an anatase TiO2 supercell of 16 formula units with 1 Ti replaced by B and 1 H added interstitially (lowest in energy of the arrangements tried, cell shape and volume relaxed, space group P1, parent anatase cell axes with a ≤ b) was studied in LDA (remark: the same calculation in PBEsol on the r2SCAN+rVV10 structure missed its lab check), where its optical permittivity along a equals 6.65, its optical permittivity along b equals 6.50 and its optical permittivity along c equals 5.97.
Within PBEsol, an anatase TiO2/GeO2 (001) superlattice (cation planes per layer: 5 and 1 alternating, stress: 0, space group: I-4m2, axes: ideal anatase cell, a ≤ b) (remark: the same calculation in PBEsol on the r2SCAN+rVV10 structure missed its lab check) is found to have an optical permittivity along a of 6.34, an optical permittivity along b of 6.34 and an optical permittivity along c of 5.96.
a Ruddlesden-Popper Sr4Ti3O10 supercell (2 f.u.) in which Ca replaces 1 of the Sr atoms (stress-free cell, P1, ideal RP setting with a ≤ b) was studied in PBEsol (remark: the same calculation in PBEsol on the r2SCAN+rVV10 structure missed its lab check), where its optical permittivity along a equals 5.72, its optical permittivity along b equals 5.72 and its optical permittivity along c equals 5.50.
Within PBEsol on r2SCAN+rVV10 geometries, rock-salt-structured MgO with Mg-site Be substitution (12 in 16 f.u.) (minimum-energy configuration among those sampled, fully optimized, C2/m symmetry, a ≤ b ≤ c in pseudocubic notation) (remark: this method missed its lab check; the rock-salt cell is probably only metastable; the structure is a saddle, not a minimum) is found to have an optical permittivity along a of 3.47, an optical permittivity along b of 3.47 and an optical permittivity along c of 3.49.